At the r²SCAN+SOC level, HfTa3V4C8 (Pm) shows a density of states within about 0.4 eV of the Fermi energy of 0.413 states/eV per atom.
At the PBEsol+DMFT level, the point defect Ru_Ca in K2NiF4-type dicalcium silicate (I4/mmm) (1 in 10) shows a largest long-lived d-shell local moment in the paramagnetic state of 3.703 Bohr magnetons and a max. instantaneous d moment of 3.740 Bohr magnetons.
At the DFT (PBEsol) level, the (010) surface of Sr3In2Sn2 (Immm) (9.8 Å film) shows an E_surf of 0.76 J m⁻².
At the HSE06 hybrid DFT level, tetragonal Ga2 Ir1 V5 (I4/mmm) shows a calculated band gap of 0.00 eV.
According to r²SCAN-L, tetragonal Ir4 Pd5 (I4/mmm) has a density of states within about 0.4 eV of the Fermi energy of 1.424 states/eV per atom.
At the PET-OMat-S (machine-learned potential) level, a tetragonal Fe1 Pt4(1 0 0) slab (I4/m) (12.2 Å film) shows an E_surf of 2.46 J m⁻².
According to r2SCAN meta-GGA, the neutral point defect V_O (next to 1 Hf and 2 Ti) in orthorhombic ordered Hf0.5Ti0.5O2 (Pnc2) (24-atom cell, from the pure elements) has an energy of formation of 6.41 eV.
At the PBEsol+DMFT level, tetragonal Mo1 Ta1 W2 (P4mm) shows a largest long-lived d-shell local moment in the paramagnetic state of 0.078 Bohr magnetons, a max. instantaneous d moment of 1.720 Bohr magnetons and a quasiparticle mass renormalization of 1.027.
At the DFT (PBEsol) level, the point defect Si_As in cubic As1 Fr1 K2 (Fm-3m) (1 in 8) shows an energy of substitution of 2.46 eV.
According to r2SCAN meta-GGA, a neutral F vacancy (next to 1 V) in Na2NiVF7 (Imma) (44-atom cell) (remark: not the ground state) has a calculated maximum bandgap in the neighbourhood of the Fermi energy of 1.054 eV and a calculated energy gap between occupied and unoccupied states of 0.000 eV.
According to HSE06 hybrid DFT, the neutral point defect V_Si in tetragonal Co1 Si2 W1 Zr1 (I-4m2) (25-atom cell) has a density of states within about 0.4 eV of the Fermi energy of 0.428 states/eV per atom, a near-EF spin polarization of -6.70 %, a total spin magnetic moment of the cell of 9.195 Bohr magnetons and a largest on-site spin moment of 1.763 Bohr magnetons.
According to DFT (PBEsol), a (010) thin film of Au4 Cu1 Ga1 (about 11 Å thick ({001} on the underlying tetragonal axes), with Ag for the outermost Au) (remark: doubtful) has a work function φ of 4.39 eV.
According to HSE06+D3, a sheet of GeAsSe (C2/m) (5 layers) has a calculated direct band gap of 1.368 eV.
At the WC level, a tetragonal La1 Rh2 Ti2(1 0 0) slab (I4/mmm) (8.5 Å film) shows a work function φ of 3.62 eV.
At the DFT (PBEsol) level, tetragonal Ca1 Cu1 Y2 (P4/mmm) shows a bulk modulus of 41 GPa.
According to r2SCAN meta-GGA, a (100) thin film of Ca1 P1 Ru1 (about 12 Å thick (on the ordered crystal's own axes), with Sr for the outermost Ca) has a density of states within about 0.2 eV of the Fermi energy of 0.682 states/eV per atom.
According to r²SCAN+D3(BJ)-ATM, monoclinic Mo3 Se7 Te1 V1 (Cm) has a calculated band gap of 0.00 eV.
At the MS0 level, a nanosheet of trigonal Br1 H1 I1 Y1 (P-3m1) (1 layer) shows an average electron effective mass of 2.56 mₑ.
According to HSE06 hybrid DFT, a tetragonal Pt1 Rh1 Ti1 Zn1(1 0 0) slab (I-4m2) (8.0 Å film) has a calculated band gap of 0.00 eV.
According to PBEsol+D3(BJ), an antifluorite dimagnesium carbide(1 1 0) slab (7.7 Å film) (remark: doubtful: it includes the strain energy of another functional's geometry) has an E_surf of 1.86 J m⁻².
At the HSE06 hybrid DFT level, a monoclinic Hf1 O4 Sn1(0 0 1) slab (P2/c) (10.5 Å film) shows an ionization potential of 7.81 eV.
According to r²SCAN+rVV10, Sn substituting for Ti (3-fold site) in Ti3AlC2 (P63/mmc) (1 in 24) (remark: doubtful: it includes the strain energy of another functional's geometry) has an energy of substitution of 3.95 eV.
According to SOGGA, a neutral Al vacancy (site 2 of 3) in Fe4CoAl5 (P4/mmm) (40-atom cell) (remark: doubtful) has a density of states within about 0.4 eV of the Fermi energy of 0.957 states/eV per atom, a near-EF spin polarization of -8.73 %, a total spin magnetic moment of the cell of 6.33 Bohr magnetons and a largest on-site spin moment of 1.792 Bohr magnetons.
According to r2SCAN meta-GGA, Y3PtZn2 (P-3m1) has a density of states within about 0.4 eV of the Fermi energy of 0.543 states/eV per atom.